Computed values

monoclinic Y6ZnSe5 in C2/m, neutral vacancy on the Se sublattice (site 3 of 3), pure-element reservoirs, 36-atom supercell; BEEF-vdW (remark: doubtful: it includes the strain energy of another functional's geometry); E_f 4.14 eV
tetragonal ordered CuS0.5Te0.5 in I-42d, neutral S on the Te site, pure-element reservoirs, 32-atom supercell; PBEsol; E_f -0.32 eV
tetragonal Mo2RuAl5 in P4/mmm, neutral vacancy on the Ru sublattice, pure-element reservoirs, 32-atom supercell; r2SCAN; E_f 0.45 eV
monoclinic Sn3Si5C3Ge5 in Pm, neutral C on the Ge site (site 2 of 5), pure-element reservoirs, 32-atom supercell; PET-MAD-S 1.6 (machine-learned potential); E_f 1.69 eV
cubic TiTaFeCo in F-43m, neutral vacancy on the Ta sublattice, pure-element reservoirs, 32-atom supercell; optB88-vdW (remark: doubtful: it includes the strain energy of another functional's geometry); E_f 2.03 eV
cubic YAuAgAl in F-43m, neutral Au on the Al site, pure-element reservoirs, 32-atom supercell; HSE06 (remark: doubtful: it includes the strain energy of another functional's geometry); E_f 0.23 eV
triclinic Ba4PtAg2 in P-1, neutral vacancy on the Ba sublattice (next to 3 Ag and 2 Pt), pure-element reservoirs, 35-atom supercell; PBEsol; E_f 2.32 eV
orthorhombic NaBaTa2O6 in Cmmm, neutral vacancy on the Ta sublattice, pure-element reservoirs, 30-atom supercell; r2SCAN; E_f 9.45 eV